Formula; Space group; System; Functional; Longest distance from Se to its first shell of neighbours [Å]; Mean transverse strain [%]
marcasite-type iron diselenide; Pnnm; under uniaxial strain of -2% in the [001] direction; DFT-PBEsol; 2.562; 0.512